AsHgP (P3m1, trigonal), (112̄0) slab, film thickness 7.0 Å
functional: PET-MAD-S 1.6 (machine-learned potential)
surface energy per unit area: 0.42 J m-2

Fe₂MnPt₈ (C2/m, monoclinic), (100) slab, film thickness 13.3 Å
functional: r²SCAN
surface energy per unit area: 2.10 J m-2

As₂BaIrNi (I4̄m2, tetragonal), (100) slab, film thickness 8.0 Å
functional: MACE-MPA-0 (machine-learned potential)
surface energy per unit area: 0.60 J m-2

Au₂Cu₅Pd₄ (C2/m, monoclinic), (100) slab, film thickness 12.8 Å
functional: PBEsol
surface energy per unit area: 1.84 J m-2

orthorhombic barium vanadium trisulfide, (010) slab, film thickness 11.4 Å
functional: CHGNet 0.3.0 (machine-learned potential)
surface energy per unit area: 0.08 J m-2

PTe₂Y₃ (P3̄m1, trigonal), (101̄0) slab, film thickness 10.7 Å
functional: PET-OMat-S (machine-learned potential)
surface energy per unit area: 0.87 J m-2

Br₄CaLi₂ (C2/m, monoclinic), (110) slab, film thickness 8.1 Å
functional: HSE06
surface energy per unit area: 0.21 J m-2

As₂BaCaCd (Cmc2₁, orthorhombic), (110) slab, film thickness 8.6 Å
functional: HISS
remark: doubtful: it includes the strain energy of another functional's geometry
surface energy per unit area: 0.86 J m-2

full-Heusler GaNbNi₂, (110) slab, film thickness 4.2 Å
functional: LDA
remark: doubtful: it includes the strain energy of another functional's geometry
surface energy per unit area: 2.17 J m-2

TiIrAl2 (I-4m2), (100) surface, 7.8 Å film
functional: HSE06
remark: doubtful: it includes the strain energy of another functional's geometry
surface energy per unit area: 1.90 J m-2

2H-YCuO2 (P63/mmc), (11-20) surface, 7.0 Å film
functional: SevenNet-0 (machine-learned potential)
surface energy per unit area: 0.87 J m-2

Hf2NbC3 (P-3m1), (10-10) surface, 8.4 Å film
functional: SevenNet-l3i5 (machine-learned potential)
surface energy per unit area: 3.45 J m-2

Co₂Sn₄Zn (R3̄m, rhombohedral), (101̄1) slab, film thickness 10.8 Å
functional: PBEsol
surface energy per unit area: 1.02 J m-2

Ni₇Zr₂ (C2/m, monoclinic), (001) slab, film thickness 6.0 Å
functional: r²SCAN
surface energy per unit area: 2.38 J m-2

FePdPt₄ (P4/mmm, tetragonal), (110) slab, film thickness 7.7 Å
functional: LDA
remark: doubtful: it includes the strain energy of another functional's geometry
surface energy per unit area: 2.47 J m-2

HfPd₂Sr (P4/mmm, tetragonal), (110) slab, film thickness 4.8 Å
functional: r²SCAN
surface energy per unit area: 0.91 J m-2